Calculated properties

the study of a defect (r2SCAN, against HSE06's band edges, with one trapped carrier's self-interaction removed) run on silicon ditelluride (SiTe2) (I-4), point defect B(Si) finished: formation energy of the dopant with the Fermi level at midgap = 0.84 eV
the study of a defect (r2SCAN+rVV10, against HSE06's band edges, with one trapped carrier's self-interaction removed) run on Cd2Se3Zn (Pnma), point defect Na(Cd) finished: formation energy of the dopant with the Fermi level at midgap = 0.42 eV
the study of a defect (r2SCAN, against HSE06's band edges) run on BiAsO3 (P-1), Ge on As's site finished: formation energy of the dopant with the Fermi level at midgap = 1.09 eV
the study of a defect (r2SCAN, against HSE06's band edges, with one trapped carrier's self-interaction removed) run on strontium orthogermanate (Sr2GeO4) (I4/mmm), point defect Na(Sr) finished: formation energy of the dopant with the Fermi level at midgap = 0.31 eV